Al6C3N2 [R-3m]; r2SCAN meta-GGA; energy of formation -0.6 eV/atom
K2GeWO6 [Fm-3m]; r2SCAN meta-GGA; energy of formation -2.1 eV/atom
BaGeCl4 [C2/c]; vdW-DF-cx; energy of formation -1.8 eV/atom
Co1 Ni1 Zr2 [No. 225]; r2SCAN meta-GGA; energy of formation -0.3 eV/atom
F7 O4 Ta3 [No. 12]; r2SCAN+rVV10; energy of formation -3.3 eV/atom
Ac2 As1 Mg1 Si1 [No. 129]; r2SCAN meta-GGA; energy of formation -1.0 eV/atom
Cs1 Os2 P2 [No. 139]; GGA-PBE; energy of formation -0.4 eV/atom
KAs4O6F [C2/m]; HSE06+D3; energy of formation -1.4 eV/atom
Ge1 S1 [No. 186]; r2SCAN+D4; energy of formation -0.3 eV/atom; vs observed: Ge1 S1 (Pnma): formation enthalpy -69 kJ/mol (298 K)
Ni3 Sr1 Zn2 [No. 191]; r2SCAN meta-GGA; energy of formation -0.2 eV/atom
Au8 O1 Pt8 Zr8 [No. 6], NM calculation; r2SCAN meta-GGA; energy of formation -0.9 eV/atom
O1 Se1 Sr1 Zn1 [No. 186]; r2SCAN meta-GGA; energy of formation -2.0 eV/atom